Simulation summary

[r²SCAN+rVV10] SiHMe3 adsorbed on Si(111), with one H on each top Si atom, coverage 0.87 per nm², intact: shortest nonbonded H···H distance between adsorbate and surface = 2.46 Å
[r²SCAN+rVV10] HF adsorbed on 4H-SiC(0001) with monolayer H termination of the top Si atoms, associative (non-dissociative) adsorption at 1.02 nm⁻²: shortest nonbonded H···H distance between adsorbate and surface = 1.73 Å, largest Δr(F–H) upon adsorption = 0.006 Å
[r²SCAN+rVV10] Ta(NMe2)5 adsorbed on amorphous SiO2 with 4.1 Si-CH3 per nm², associative (non-dissociative) adsorption at 0.69 nm⁻² (remark: one small patch, and a learned potential made the glass): shortest nonbonded H···H distance between adsorbate and surface = 1.97 Å, largest Δr(Ta–N) upon adsorption = 0.016 Å